First-principles data

Q: What does DFT-r2SCAN give for Al3Ru2Ti3 (space group Pmm2) (under uniaxial strain of +0.8% in the [100] direction)?
A: The net moment is 0.21 μB/atom.

Task: estimate the EAM (force field) result for Fe5Co6Pt (space group Pmmm).
Answer: shear modulus (Hill average) 73.47 GPa, Young's modulus (Hill average) 197.0 GPa, Poisson's ratio (Hill average) 0.341, longitudinal speed of sound in a polycrystal 5.493 km/s, transverse speed of sound in a polycrystal 2.701 km/s and elastic Debye temperature 401.5 K

Task: estimate the DFT (LDA) result for rocksalt ZnTe.
Answer: density of states within about 0.2 eV of the Fermi level 0.461 states/eV per atom and mean Fermi velocity 6.611 10⁵ m/s

Q: What does WC give for Cs2YAgF6 (space group Fm-3m) (+4.5% biaxial strain in the (110) plane)?
A: The mean electron mass is 0.52 m_e.

Task: estimate the PET-MAD-S 1.6 (machine-learned potential) result for PbKIClBr (space group Pmmm).
Answer: volume 42.1 Å³/atom

Q: What does DFT-PBE give for Pb2SSe (space group P4/mmm)?
A: The lattice constant a is 4.327 Å, the lattice constant c is 6.114 Å, the density is 7.623 g/cm³, the mean distance to the nearest neighbour is 3.057 Å, the shortest distance from Pb to its first shell of neighbours is 3.057 Å and the longest distance from Pb to its first shell of neighbours is 3.059 Å.

Task: estimate the DFT-PBE result for Fe9Y4Ge2Si3 (space group R-3m).
Answer: energy of formation -0.42 eV/atom

Q: What does DFT-PBEsol give for GaIn3P4 (space group R3m) (under uniaxial strain of -1.5% in the [0001] direction)?
A: The lattice constant a is 4.094 Å, the lattice constant c is 39.47 Å, the density is 4.678 g/cm³, the mean distance to the nearest neighbour is 2.464 Å, the shortest distance from P to its first shell of neighbours is 2.339 Å and the longest distance from P to its first shell of neighbours is 2.532 Å.

In the lab, unstrained Ag2O (Pn-3m) shows a band gap of 1.46 eV.
Q: What does HSE03 give for cuprite-type Ag2O (under uniaxial strain of +0.75% in the [110] direction)?
A: The calculated band gap is 0.98 eV.

Task: estimate the MACE-MPA-0 (machine-learned potential) result for Al3Hf4C6 (space group P6_3/mmc) (remark: without LO-TO splitting).
Answer: top optical phonon 774 cm-1

Task: estimate the PBE+D3(BJ) result for BiSrS2F (space group P4/nmm).
Answer: energy of formation -1.92 eV/atom

Task: estimate the HSE06@PBE result for InZn2LiTe4 (space group I-42m) (under 0.5 GPa).
Answer: calculated band gap 1.97 eV

Task: estimate the EAM (force field) result for B2 FeCo (space group Pm-3m).
Answer: shear modulus (Hill average) 68.39 GPa, Young's modulus (Hill average) 183.0 GPa, elastic constant C11 221.9 GPa, elastic constant C12 171.0 GPa and elastic constant C44 129.1 GPa

Q: What does DFT (LDA) give for a 2D slab of GaLiSSe (keeping the InGaSSe lattice) (remark: doubtful)?
A: The ionization energy is 6.06 eV.

Q: What does DFT (LDA) give for FePdNi (space group Imm2) (-1% uniaxial strain along [010])?
A: The density of states within about 0.2 eV of the Fermi level is 0.733 states/eV per atom, the mean Fermi velocity is 3.683 10⁵ m/s, the spin polarisation near the Fermi level is -55.83 % and the largest spin moment on one atom is 2.863 μB.

Task: estimate the rVV10 result for GaAlB2Sb4 (space group Pmm2).
Answer: energy of formation 0.69 eV/atom